| Crystal | Case | Functional | Remark | Hf-177 isotropic HFCC [MHz] | Dipolar ¹⁷⁷Hf hyperfine coupling constant T (A∥ = a<sub>iso</sub> + 2T) [MHz] |
|---|---|---|---|---|---|
| baddeleyite-type hafnium oxide | substitutional aluminum on the hafnium site next to substitutional tantalum on the hafnium site (Al<sub>Hf</sub>–Ta<sub>Hf</sub>), charge -1, spin 1/2, about C1 symmetry, nucleus: Hf with 7 O at 2.03 to 2.25 Å, 3.38 Å from the atom with the most spin | DD-PBE0 on HSE06 geometries | hardly checked against measurements for such a metal; the isotropic part lacks core polarization | 23.9 | -0.48 |